First-principles data

compound & symmetry & functional & result \\
\hline
monoclinic Ga$_2$Nb$_3$Pt$_4$ & C2/m, monoclinic & r2SCAN meta-GGA & elastic constant (C44) 72.8 GPa; elastic constant (C55) 110 GPa; elastic constant (C66) 86.0 GPa; elastic constant (C15) -26.2 GPa; elastic constant (C25) -14.2 GPa; elastic constant (C35) 18.6 GPa \\
orthorhombic As$_4$LaY$_3$ & Cmmm, orthorhombic & r2SCAN+rVV10 & elastic constant (C44) 40.6 GPa; elastic constant (C55) 80.6 GPa; elastic constant (C66) 41.0 GPa \\
Lu2CoGa8 & P4/mmm & r2SCAN meta-GGA & elastic constant (C11) 176 GPa; elastic constant (C12) 41.6 GPa; elastic constant (C13) 51.0 GPa; elastic constant (C33) 173 GPa; elastic constant (C44) 50.6 GPa; elastic constant (C66) 48.4 GPa \\
tetragonal Ag$_4$Se$_5$Sn & I4/m, tetragonal & r2SCAN meta-GGA & elastic constant (C16) 9.9 GPa \\
Na3AuS2 & R-3c & r2SCAN meta-GGA & elastic constant (C11) 44.3 GPa; elastic constant (C12) 19.9 GPa; elastic constant (C13) 18.8 GPa; elastic constant (C33) 88.1 GPa; elastic constant (C44) 14.5 GPa; elastic constant (C14) 1.8 GPa \\
triclinic C$_{19}$H$_{14}$NP & P$\bar{1}$, triclinic & r2SCAN+rVV10 & elastic constant (C11) 21.7 GPa; elastic constant (C12) 6.0 GPa; elastic constant (C13) 7.8 GPa; elastic constant (C22) 19.1 GPa; elastic constant (C23) 9.7 GPa; elastic constant (C33) 14.9 GPa \\
hexagonal Ga$_2$Hf$_6$Mn & P$\bar{6}$2m, hexagonal & r2SCAN meta-GGA & elastic constant (C11) 190 GPa; elastic constant (C12) 66.0 GPa; elastic constant (C13) 90.4 GPa; elastic constant (C33) 131 GPa; elastic constant (C44) 84.9 GPa \\
KErMo2O8 & Pbcn & r2SCAN meta-GGA & elastic constant (C11) 114 GPa; elastic constant (C12) 22.0 GPa; elastic constant (C13) 28.4 GPa; elastic constant (C22) 35.8 GPa; elastic constant (C23) 25.3 GPa; elastic constant (C33) 73.9 GPa \\
V6Zn & R-3 & r2SCAN meta-GGA & elastic constant (C15) 1.0 GPa \\
orthorhombic MgNiRh & Imma, orthorhombic & r2SCAN meta-GGA & elastic constant (C11) 245 GPa; elastic constant (C12) 90.0 GPa; elastic constant (C13) 109 GPa; elastic constant (C22) 271 GPa; elastic constant (C23) 126 GPa; elastic constant (C33) 224 GPa \\
triclinic Fe$_2$Mn$_3$O$_{24}$P$_6$V & P1, triclinic & r2SCAN+U & elastic constant (C11) 237 GPa; elastic constant (C12) 111 GPa; elastic constant (C13) 97.7 GPa; elastic constant (C22) 243 GPa; elastic constant (C23) 95.8 GPa; elastic constant (C33) 182 GPa \\
tetragonal AuGe$_5$La$_8$ & I$\bar{4}$, tetragonal & r2SCAN meta-GGA & elastic constant (C11) 88.7 GPa; elastic constant (C12) 41.0 GPa; elastic constant (C13) 31.3 GPa; elastic constant (C33) 86.4 GPa; elastic constant (C44) 20.8 GPa; elastic constant (C66) 15.4 GPa \\
MgHgSn2P4 & I-4 & r2SCAN+rVV10 & elastic constant (C16) -1.0 GPa \\
monoclinic In$_5$Te$_6$ & C2/m, monoclinic & r2SCAN+rVV10 & elastic constant (C11) 70.4 GPa; elastic constant (C12) 27.1 GPa; elastic constant (C13) 29.7 GPa; elastic constant (C22) 77.7 GPa; elastic constant (C23) 30.9 GPa; elastic constant (C33) 69.9 GPa \\
SrPdBi & Pnma & r2SCAN+rVV10 & elastic constant (C44) 34.9 GPa; elastic constant (C55) 30.4 GPa; elastic constant (C66) 27.7 GPa \\
monoclinic C$_8$H$_{40}$N$_4$O$_{16}$P$_4$ & P2$_1$/c, monoclinic & r2SCAN+rVV10 & elastic constant (C46) -2.6 GPa \\